First-principles data

Within HSE06, Ni on the Au site (Ni_Au) (4-fold site) in Au₇InGe₂ (I4/mmm) (7.14% Ni) is found to have a density of states within about 0.4 eV of the Fermi level of 0.283 states/eV per atom.
Sn on the Nb site (Sn_Nb) in NbTa₄TiC₆ (Pmm2) (1 in 4) was studied in PBEsol, where its density of states within about 0.4 eV of the Fermi level equals 0.312 states/eV per atom.
Co on the Ni site (Co_Ni) (12-fold site) in Cu₆Ni₆La (C2/m) (1 in 12) was studied in HSEsol, where its density of states within about 0.4 eV of the Fermi level equals 0.265 states/eV per atom, its spin polarisation near the Fermi level equals -2.07 % and its largest spin moment on one atom equals 1.862 μB.
Pd on the Nb site (Pd_Nb) in L10 IrNb (1 in 16) was studied in r²SCAN+SOC (remark: doubtful), where its substitution energy equals 0.47 eV.
Within r2SCAN, the Hf₂CN(110) surface (P4/nmm) (6.8 Å film) is found to have a theoretical band gap of 0.00 eV.
Within HSE06+D3(BJ), Sn on the Sb site (Sn_Sb) (site 2 of 5) in BiSb₅S₂Te₇ (P1) (1 in 10) (remark: doubtful: it includes the strain energy of another functional's geometry) is found to have a substitution energy of -0.18 eV.
A neutral missing Ag atom (v_Ag) (site 4 of 4) in Al₃Ag₄ (R3m) (28-atom cell, Al-rich) was studied in HSE06 (remark: doubtful: it includes the strain energy of another functional's geometry), where its formation energy equals 0.80 eV.
Within r2SCAN, RuTa₂N₃ (P6̄2m) is found to have a density of states within about 0.2 eV of the Fermi level of 0.362 states/eV per atom.
the Pt₆MnTi₅(001) surface (Immm) (17.6 Å film) was studied in PBEsol, where its magnetic moment equals 0.17 μB/atom.
A neutral P vacancy (site 3 of 8) in In3GaP4 (R3m) (48-atom cell, from the pure elements) was studied in PBEsol (remark: doubtful), where its formation energy equals 2.40 eV.
ordered In₀.₈Ga₀.₂As₀.₄Sb₀.₆ (I4̄m2) was studied in PBEsol, where its theoretical band gap equals 0.00 eV.
Within MS-PBEl, the NaGeSb(101̄0) surface (P6₃mc) (10.4 Å film) (remark: doubtful: it includes the strain energy of another functional's geometry) is found to have a surface energy of 0.65 J/m2.